According to scattering in proportion to the density of states in r2SCAN with spin-orbit coupling, Ra3PbO [P63/mmc] (temperature: 300) has a Seebeck coefficient without doping at 300 K, with scattering in proportion to the density of states of 129 μV/K.
According to Boltzmann transport with scattering in proportion to the density of states (r2SCAN's bands fitted to HSE06's, with spin-orbit coupling), Sn3Ge [Pmn21, No. 31] (temperature: 300, bands: hse06) has a Seebeck coefficient without doping at 300 K, with scattering in proportion to the density of states of 9 μV/K.
According to Boltzmann transport with scattering in proportion to the density of states (r2SCAN's bands fitted to HSE06's, with spin-orbit coupling), Hf4Te3Se5 [Pm, No. 6] (temperature: 300, bands: hse06) has a Seebeck coefficient without doping at 300 K, with scattering in proportion to the density of states of 183 μV/K.
According to Boltzmann transport with scattering in proportion to the density of states (r2SCAN's bands fitted to HSE06's, with spin-orbit coupling), ZrMoTeSeS2 [P-3m1, No. 164] (temperature: 300, bands: hse06) has a Seebeck coefficient without doping at 300 K, with scattering in proportion to the density of states of -12 μV/K.